compound; symmetry; case; theory; remark; result
hexagonal NbNi2; P63/mmc; (10-10) face, 4.1 Å film; GGA-PBEsol; -; work function Φ 4.29 eV
triclinic ScPS4; P-1; nanosheet, 2 layers; HISS; doubtful: the result may have an error that comes from the set-up or the analysis; effective mass of electrons 0.95 m_0
CaTiNbIr2; I-4m2; neutral Ca vacancy, 25-atom cell; v2-sregTM; -; density of electronic states g(E) within roughly 0.4 eV on either side of the Fermi level 0.695 states/eV per atom
cubic PdAl2; Fm-3m; -; rVV10; doubtful; density of electronic states g(E) within roughly 0.4 eV on either side of the Fermi level 0.346 states/eV per atom
ScCu6Si2; P4/mmm; Lu substituting for Sc, 1 in 4; HSE; doubtful: it includes the strain energy of another functional's geometry; ΔE_sub -0.22 eV
tetragonal Ta10Ge5Si; I422; -; r²SCAN+rVV10; -; density of electronic states g(E) within roughly 0.4 eV on either side of the Fermi level 0.365 states/eV per atom
tetragonal In2GaP2Sb; I-4m2; -; PET-MAD-S 1.6+D3(BJ) (machine-learned potential); -; K0 62 GPa
orthorhombic Pt6Ni5P; Immm; (001) face, 11.5 Å film; r²SCAN+rVV10; -; "density of electronic states g(E) within roughly 0.2 eV on either side of the Fermi level 0.982 states/eV per atom; spin polarization near the Fermi level -53.79 %; largest local magnetic moment (spin contribution) 1.061 μB"
rhombohedral TiTaZnC; R3m; (11-20) face, 7.7 Å film; GGA-PBEsol; -; work function Φ 3.34 eV
LaPd2Au; Pmma; -; GGA-PBEsol; -; density of electronic states g(E) within roughly 0.4 eV on either side of the Fermi level 0.390 states/eV per atom
monoclinic Hf5S5Se3Te2; Cm; nanosheet, 1 layer; LDA; doubtful; electron affinity χ 5.02 eV
monoclinic Ge11C; C2; (100) face, 4.1 Å film; WC; -; calculated VBM–CBM gap 0.00 eV
orthorhombic La3FeC3; Cmcm; (010) face, 10.6 Å film; HSE03; -; calculated VBM–CBM gap 0.00 eV
orthorhombic Sr3Al2Si2; Immm; Sn_Si, 10% Sn; r²SCAN; -; "a-axis length 4.232 angstrom; b 4.868 angstrom; unit-cell parameter c 19.27 angstrom; avg. dopant–NN distance (2 neighbors) 2.694 angstrom; lattice volume change on a per-atom basis 1.408 %"
chalcopyrite ZnSnN2; I-42d; (110) surface, 10.0 Å film; HSE12; -; electron affinity χ 4.46 eV
LaRhGa4SiGe; P4mm; -; HISS; -; calculated VBM–CBM gap 0.00 eV